formula	symmetry	system	functional	remark	result
alpha-Al$_2$O$_3$	-	C$_{\mathrm{Al}}$–Y$_{\mathrm{Al}}$, charge -1, atom: C with 3 O at 1.47 to 1.52 Å and 1 Al at 2.07 Å, part of the defect	DFT-r2SCAN	-	C Bader charge q (ground state) 0.87 e
hydroxylated α-cristobalite SiO$_2$(101) (single silanols, 4.9 OH/nm²)	-	C atom (in C6H18N3O3Zr; bonded to 2 H, N and O) of the adsorbed product of the step O-Zr(NMe2)3* + O3 → O-Zr(NMe2)2(NMeCH2-OOOH)* (earlier: Zr(NMe2)4 binds at O-H and loses NMe2 as HNMe2), coverage 0.61 × 10¹⁴ cm⁻²	r²SCAN on r²SCAN+rVV10 geometries	the product may have lower forms	ground-state q$_{Bader}$(C) 0.80 e; Bader charge on C in the core-hole state, including the charge of the hole -0.29 e; number of electrons gained by the adsorbate on core-hole formation from Bader analysis, which overestimates the charge transfer 0.11
hydroxylated monoclinic ($\bar{1}$11) HfO$_2$ with surface densities of 2.3 × 10¹⁴ cm⁻² terminal OH, 2.3 × 10¹⁴ cm⁻² bridging OH and 2.3 × 10¹⁴ cm⁻² H$_2$O	-	C atom (in C4H13N2Si; bonded to 3 H and N; one of 4 alike) of the adsorbed product of the step O-H* + SiH(NMe2)3 → O-SiH(NMe2)2* + HNMe2, coverage 0.76 × 10¹⁴ cm⁻²	r²SCAN on r²SCAN+rVV10 geometries	the product may have lower forms	ground-state q$_{Bader}$(C) 0.27 e; Bader charge on C in the core-hole state, including the charge of the hole -0.81 e; number of electrons gained by the adsorbate on core-hole formation from Bader analysis, which overestimates the charge transfer 0.14; CLS_max − CLS_min for C 1s over like atoms (initial state) 0.56 eV
4H-SiC	P6$_3$mc	S$_{\mathrm{C}}$–Ti$_{\mathrm{Si}}$, 4H polytype, charge +2, on the C site with 4 Si at 1.89 Å and the Si site with 4 C at 1.88 to 1.89 Å, atom: C with 3 Si at 1.85 to 1.89 Å and 1 Ti at 1.97 Å, 2.0 Å from the defect	DFT-r2SCAN	-	C Bader charge q (ground state) -2.46 e; Bader charge difference Δq of C (defective minus pristine crystal) 0.27 e